Simulation summary

* antipolar orthorhombic (Pbca) ZrO2 with Sn on 3.12% of the cation sites and uncompensated vacancies on 1.56% of the O sites, stress-free, one quasi-random Zr31SnO63 cell: HSE06 on r2SCAN+rVV10 geometries (remark: not checked against measurements) energy difference from the polar Pca2_1 phase, E − E(Pca2_1) -1.3 meV per formula unit
* gas-phase reaction Rh(EtCp)(chd) → Rh(cyclo[CH2CHCHCHCHCH]) + cyclo[C(CH2CH3)CHCH2CHCH], chd: 1,3-cyclohexadiene: RPBE//PBE0-D3(BJ) (remark: not checked against measurements; a ground state's spin is unsure) reaction enthalpy at 298 K 263.2 kJ/mol
* an isolated pair of neutral Zr atoms, lowest electronic state found, relative to the separate atoms: scalar-relativistic r2SCAN (remark: not checked against measurements; the basis may hold a barely bound electron too tightly) interaction energy at a separation of 0.35 Å 6593.6 eV
* threefold-coordinated Si with two O and one Si neighbours and an unpaired dangling bond, near the SiO2/Si(001) interface (model 2), 0.9 Å into the amorphous SiO2 from interface 1, total charge 0, reaction: Si-H + H2O → Si-OH + H2: RPBE (remark: one path at one site in one model; the products have a lower arrangement; not checked against measurements) FS energy vs. lone neutral passivated center and H2O(g) 0.48 eV